Within PBEsol, non-crystalline LaSi2 (melt-and-quench method) (remark: a learned potential made the glass) is found to have a typical dNN(La–La) of 3.74 Å, a typical interatomic distance from lanthanum to the closest silicon of 2.97 Å and a typical dNN(Si–Si) of 2.37 Å.